borophosphosilicate glass (BPSG) with 3 B and 2 P atoms per 14 Si atoms (Si28B6P4O75 cell), reaction P-O + HF → P-F + H-O of one molecule with one P-O bond, encounter complex before reaction at one bond taken as typical, 1.57 Å long, attacked P 4-fold coordinated by O, leaving O attached to 1 P and 1 Si at 134° from the bond; r²SCAN+rVV10 (remark: the glass is a bond-switching model); P–O distance (attacked atom to leaving atom) 1.55 angstrom; r(P_attacked–F_molecule) 3.23 angstrom; distance of the transferred hydrogen atom from the molecule's fluorine atom 0.98 angstrom; leaving O–transferred H separation 3.81 angstrom
PSG with a 1:8 P:Si atomic ratio (modeled as Si32P4O74), reaction P-O + H2O → P-OH + H-O of one molecule with one P-O bond, at one 1.56 Å bond picked for a low transition state, with the attacked P bonded to 4 O, and the leaving O to 1 P and 1 Si at an angle of 153° to the bond, at the transition state; r²SCAN+rVV10 (remark: the glass is a bond-switching model; other bonds change too; the highest of 2 saddles; the H passes by way of another atom; a higher saddle may lie on the way); P–O distance (attacked atom to leaving atom) 2.33 angstrom; r(P_attacked–O_molecule) 1.55 angstrom; distance of the transferred hydrogen atom from the molecule's oxygen atom 3.17 angstrom; leaving O–transferred H separation 1.68 angstrom